Calculated properties

Calculations on TeSO4 (Ima2) with HSE yield a calculated E_gap of 4.45 eV.
With HISS, we obtain for the Ti3Ta2Ru4Co(110) surface (P4mm) (8.6 Å thin film) an average DOS within approximately ±0.2 eV of the Fermi level of 0.393 states/eV per atom.
Calculations on In2TiF6 (C2/m) with HSEsol yield a calculated E_gap of 2.25 eV.
With r2SCAN+rVV10, we obtain for K3ScF6 (C2/m) an E_form of -3.59 eV/atom.
Calculations on the MgSc2Pt2(100) surface (P4/mbm) (11.2 Å thin film) with r²SCAN yield a work function Φ of 3.49 eV.
Calculations on Sr2Pt2Sn (C2/c) with vdW-DF-cx yield an average DOS within approximately ±0.2 eV of the Fermi level of 0.530 states/eV per atom.
With HISS, we obtain for the (10-10) surface of UBi2O6 (P-3m1) (10.0 Å film) an E_vac − E_CBM of 3.74 eV.
Calculations on a neutral H interstitial in BeHg3S4 (Cm) (32-atom cell, from the pure elements) with vdW-DF3-opt2 (remark: doubtful: it includes the strain energy of another functional's geometry) yield a formation enthalpy of 0.74 eV.